Within HSE06, B27 TiSi ((001) plane strained biaxially by +1%, remaining dimensions unchanged) is found to have a mean density of states in a window of roughly ±0.2 eV centred on E_F of 0.186 states/eV per atom, a ΔE vs. the undeformed cell of 3.509 meV per atom and an average in-plane stress (tensile positive) of 3.697 GPa.

Within BLYP, tetragonal SrGa3Si (I4mm, tetragonal) (remark: doubtful) is found to have a mean density of states in a window of roughly ±0.2 eV centred on E_F of 0.271 states/eV per atom.

Within PBEsol, trigonal EuMn2P2 (P-3m1, trigonal) is found to have a mean density of states in a window of roughly ±0.2 eV centred on E_F of 0.852 states/eV per atom, a spin polarization P close to the Fermi level of 38.64 % and a maximum local spin moment of 6.572 μ_B.

Within PBEsol+SOC, rhombohedral VS2 (R3m, rhombohedral) is found to have a mean density of states in a window of roughly ±0.2 eV centred on E_F of 0.596 states/eV per atom, a maximum local spin moment of 0.687 μ_B and a maximum magnitude of the site-projected orbital moment of 0.001 μ_B.

SrC6 (R-3m) was studied in r2SCAN, where its mean density of states in a window of roughly ±0.2 eV centred on E_F equals 0.221 states/eV per atom.

tetragonal Cs2MoCl4Br2 (I4/mmm, tetragonal) was studied in PBEsol, where its mean density of states in a window of roughly ±0.2 eV centred on E_F equals 0.704 states/eV per atom, its spin polarization P close to the Fermi level equals 100 %, its shear modulus (VRH average) equals 5.79 GPa, its E_VRH equals 14.90 GPa, its c11 equals 21.96 GPa and its c12 equals 6.04 GPa.

trigonal MnNiPdSe6 (P312, trigonal) was studied in HSE06 (remark: not the ground state), where its mean density of states in a window of roughly ±0.2 eV centred on E_F equals 0.230 states/eV per atom, its spin polarization P close to the Fermi level equals 65.66 % and its maximum local spin moment equals 3.664 μ_B.

Within r2SCAN-L, B2 NiMn (Pm-3m) (-0.8% uniaxial strain along [110]) is found to have a mean density of states in a window of roughly ±0.2 eV centred on E_F of 0.629 states/eV per atom, a ⟨v_F⟩ of 3.614 10⁵ m/s, a spin polarization P close to the Fermi level of -51.62 %, a maximum local spin moment of 3.702 μ_B, a ΔE vs. the undeformed cell of -2.605 meV per atom and a tension-positive uniaxial stress of 1.553 GPa.

Within HSE06, hexagonal TaZrB4 (P6/mmm, hexagonal) is found to have a mean density of states in a window of roughly ±0.2 eV centred on E_F of 0.189 states/eV per atom.

Within rMS-RPBEl, Al3B2P3N2 (R3m) is found to have a mean density of states in a window of roughly ±0.2 eV centred on E_F of 0.097 states/eV per atom.

Within r2SCAN+SOC, CrB-type YGe is found to have a mean density of states in a window of roughly ±0.2 eV centred on E_F of 0.457 states/eV per atom and a ⟨v_F⟩ of 4.959 10⁵ m/s.

monoclinic ZnGe (Cm, monoclinic) was studied in optPBE-vdW, where its mean density of states in a window of roughly ±0.2 eV centred on E_F equals 0.468 states/eV per atom.

rhombohedral AlB3P4 (R3m, rhombohedral) was studied in PBEsol, where its mean density of states in a window of roughly ±0.2 eV centred on E_F equals 0.124 states/eV per atom.

tetragonal Mo3IrPt2 (P4/mmm, tetragonal) was studied in PBEsol, where its mean density of states in a window of roughly ±0.2 eV centred on E_F equals 0.811 states/eV per atom, its unscreened plasma energy averaged over polarisation directions equals 6.021 eV, its Drude ħω_p (ab-plane component) equals 6.673 eV, its intraband plasma energy for polarisation parallel to the c axis equals 4.438 eV, its mean ρ_0 × λ over crystal directions equals 8.312 10⁻¹⁶ Ω m² and its product of resistivity and electron mean free path in the ab plane equals 6.556 10⁻¹⁶ Ω m².

orthorhombic MoS3 (Imma, orthorhombic) (-1% equibiaxial strain in (001)) was studied in GFN1-xTB (tight binding), where its mean density of states in a window of roughly ±0.2 eV centred on E_F equals 0.553 states/eV per atom, its ΔE vs. the undeformed cell equals 2.256 meV per atom and its average in-plane stress (tensile positive) equals -1.622 GPa.

hexagonal BaAuSn (P63/mmc, hexagonal) was studied in OFR2, where its mean density of states in a window of roughly ±0.2 eV centred on E_F equals 1.002 states/eV per atom.

Within HISS, tetragonal ScHf2Cu3 (P4/mmm, tetragonal) is found to have a mean density of states in a window of roughly ±0.2 eV centred on E_F of 0.765 states/eV per atom.

PdNi2AgSn2 (Cmmm) was studied in AM05, where its mean density of states in a window of roughly ±0.2 eV centred on E_F equals 0.500 states/eV per atom.

Within optB88-vdW, tetragonal TaVCrRu (P4mm, tetragonal) is found to have a mean density of states in a window of roughly ±0.2 eV centred on E_F of 0.466 states/eV per atom and a ⟨v_F⟩ of 3.425 10⁵ m/s.

trigonal Ta4Ti2C3 (P31m, trigonal) was studied in TM, where its mean density of states in a window of roughly ±0.2 eV centred on E_F equals 0.797 states/eV per atom.

Within r2SCAN+rVV10, tetragonal MoNi2Al3 (P4/mmm, tetragonal) is found to have a mean density of states in a window of roughly ±0.2 eV centred on E_F of 0.373 states/eV per atom.

tetragonal AuCu (I41/amd, tetragonal) was studied in r2SCAN+rVV10, where its mean density of states in a window of roughly ±0.2 eV centred on E_F equals 0.271 states/eV per atom and its ⟨v_F⟩ equals 11.78 10⁵ m/s.

Within PBEsol, tetragonal BaZn2GaGe (I-4m2, tetragonal) is found to have a mean density of states in a window of roughly ±0.2 eV centred on E_F of 0.418 states/eV per atom, a shear modulus (VRH average) of 28.79 GPa, an E_VRH of 73.77 GPa, a c11 of 84.61 GPa, a c12 of 35.84 GPa and a c13 of 44.92 GPa.

PtPdNi2Si2 (P4mm) (+0.8% uniaxial strain along [001]) was studied in LAK, where its mean density of states in a window of roughly ±0.2 eV centred on E_F equals 0.172 states/eV per atom, its ΔE vs. the undeformed cell equals 0.934 meV per atom and its tension-positive uniaxial stress equals 2.128 GPa.

tetragonal V4WCr (P4/mmm, tetragonal) was studied in HSE06, where its mean density of states in a window of roughly ±0.2 eV centred on E_F equals 0.976 states/eV per atom.

Within HISS, hexagonal CuInSn (P63mc, hexagonal) is found to have a mean density of states in a window of roughly ±0.2 eV centred on E_F of 0.365 states/eV per atom.

Within PBEsol, ZrTiCo2Cu2In2 (P-4m2) (+1.6% biaxial strain in the (110) plane) is found to have a mean density of states in a window of roughly ±0.2 eV centred on E_F of 0.925 states/eV per atom, a ΔE vs. the undeformed cell of 4.012 meV per atom and an average in-plane stress (tensile positive) of 2.694 GPa.

cubic MgTiIrZn (F-43m, cubic) was studied in WC, where its mean density of states in a window of roughly ±0.2 eV centred on E_F equals 0.772 states/eV per atom and its ⟨v_F⟩ equals 3.121 10⁵ m/s.

orthorhombic Ta3Rh5 (Cmmm, orthorhombic) ((001) plane strained biaxially by +1.6%, remaining dimensions unchanged) was studied in BEEF-vdW, where its mean density of states in a window of roughly ±0.2 eV centred on E_F equals 0.862 states/eV per atom, its ΔE vs. the undeformed cell equals 11.39 meV per atom and its average in-plane stress (tensile positive) equals 7.453 GPa.

Within PBEsol, orthorhombic LaNi4Zn (Cmmm, orthorhombic) (lattice parameters set to LaPd4Zn values) is found to have a mean density of states in a window of roughly ±0.2 eV centred on E_F of 0.849 states/eV per atom.

orthorhombic Ni5Al3 (Cmmm, orthorhombic) (+2% equibiaxial strain in (100)) was studied in r2SCAN, where its mean density of states in a window of roughly ±0.2 eV centred on E_F equals 0.515 states/eV per atom, its ΔE vs. the undeformed cell equals 4.519 meV per atom and its average in-plane stress (tensile positive) equals 2.319 GPa.

FePd2Rh (I-4m2) (at 4 GPa) was studied in rev-vdW-DF2, where its mean density of states in a window of roughly ±0.2 eV centred on E_F equals 1.301 states/eV per atom, its ⟨v_F⟩ equals 2.465 10⁵ m/s, its spin polarization P close to the Fermi level equals 6.32 % and its maximum local spin moment equals 3.023 μ_B.